{"compound": "m-hafnium oxide", "system": "Ni substitutional on Hf (Ni_Hf), charge -2, spin 1, about C1 symmetry, nucleus: Hf with 7 O at 1.97 to 2.28 Å, 3.78 Å from the atom with the most spin", "method": "HSE06", "remark": "hardly checked against measurements for such a metal; the isotropic part lacks core polarization", "¹⁷⁷Hf Fermi contact hyperfine interaction [MHz]": 6.18, "axial hyperfine constant b of hafnium-177 with A∥ = a + 2b [MHz]": 0.34}